Computed values

tetragonal CdSn4Se5 in I4/m, #87, +1.5% isotropic strain within the (001) plane by r2SCAN meta-GGA (remark: doubtful: the cells may differ in a second way, such as a distortion that only some of them made, so their differences needn't come from the stated change) -> volume 28 Å³ per atom
hexagonal HfPd2Al in P6_3/mmc, #194 by r2SCAN+rVV10 (remark: doubtful: it includes the strain energy of another functional's geometry) -> E_f -0.9 eV/atom
orthorhombic WV2C in Cmcm, #63 by DFT (PBEsol) -> real part of the complex refractive index at 193 nm 1.768
rhombohedral PbZn4Te5 in R-3m, #166, under 2 GPa pressure by r2SCAN meta-GGA -> volume 25 Å³ per atom